DFT results

[SCAN] GeGaPSe (P3m1, no. 156) (remark: doubtful: it includes the strain energy of another functional's geometry): energy of formation = -0.30 eV/atom
[DFT (PBEsol)] Mg2SiGeO6 (P1, no. 1), uniaxial [001] strain of +1.5%, laterally clamped (remark: doubtful: it relaxed to a cell whose proportions differ from the given one's by over 8%): mean electron mass = 0.38 m_e
[MACE-MPA-0 (machine-learned potential)] MgS (P3m1, no. 156): energy of formation = -1.42 eV/atom; vs experiment: MgS (Fm-3m): formation enthalpy = -347 kJ/mol, or -1.8 eV/atom (298 K)
[hybrid DFT (HSE06)] Hf2TiO (Cc, no. 9): energy of formation = -1.38 eV/atom
[HISS] ScAlSi2 (P-3m1, no. 164): volume = 17.6 Å³/atom
[DFT (r2SCAN)] Cs2UO4 (I4/mmm, no. 139), under biaxial strain of +0.75% in the (001) plane: lowest optical phonon at the zone centre (negative if imaginary) = 66.52 cm⁻¹, mean electronic relative permittivity = 3.789, long-wavelength refractive index (mean over directions) = 1.946, birefringence (extraordinary less ordinary index) = -0.212
[r2SCAN+D3(BJ)] thiourea (CH4N2S) (Pnma), at 3 GPa: longest distance from N to its first shell of neighbours = 1.020 Å, change in volume = -14.22 %
[RPA@PBEsol] TiN (P63/mmc, no. 194) (remark: doubtful: it includes the strain energy of another functional's geometry): energy relative to the WC type structure = -125.1 meV/atom